Calculated properties

With r2SCAN, we obtain for the (110) facet of orthorhombic Ti3IrO in Cmcm, No. 63 (11.4 Å slab) (remark: doubtful: the cells may differ in a second way, such as a distortion that only some of them made, so their differences needn't come from the stated change) a vacuum work function of 3.50 eV.